Compound; Method; Result
Pt/Ru(0001) under −1.5% strain at 400 °C and 1000 Pa; RPBE; "lowest exchange energy with the second layer 0.99 eV; barrier of O + H 0.71 eV; barrier of OH + H 0.29 eV"
Pt3Sn/Re(0001) system at a strain of +1.5% and a temperature of 180 °C; VASP (RPBE); "lowest exchange energy with the second layer 1.09 eV; M-CO stretch of atop CO 432 cm⁻¹; desorption temperature 212 K; CO coverage 0.00 ML"